With LAK on r²SCAN geometries, we obtain for an O atom (bonded to 3 In and 1 Zn; 3.20 Å from the defect) at an O vacancy holding two H (charge 0; as two H on metals; the missing O was bonded to 3 In and 1 Zn; nearest metals In at 1.9 Å, In at 2.5 Å, In at 2.5 Å, Zn at 2.6 Å and In at 3.6 Å) in a-InGaZnO (In:Ga:Zn = 5:1:3) (remark: such values missed their lab check; a learned potential made the glass) an electric quadrupole coupling constant C_Q of the O-17 nucleus of 2.75 MHz. With HSE06 on r²SCAN+rVV10 geometries, we obtain for La impurity replacing Hf at the 180° DW on (100) in the polar o-phase (Pca2_1) of HfO2 (with the tetragonal pattern kept and the polar layers in register, charge -1, defect at (0.5, 0, 0.5) of the non-polar parent's cell, one defect per 51 Å² of wall, wall moving with oxygen staying in its cation tetrahedron) (remark: not checked against measurements; the fixed cell favours places midway through a step; depends on the cell's width; uncorrected for its images' field, which can attract the wall) a ΔE‡ of the domain-wall step through the defect, easier direction of 0.015 eV, a barrier to the wall stepping through the defect in the less favourable direction of 0.017 eV, an overall migration barrier of the domain wall past the defect in the easier direction of 0.428 eV and an overall barrier to wall passage through the defect, higher-barrier direction of 0.430 eV.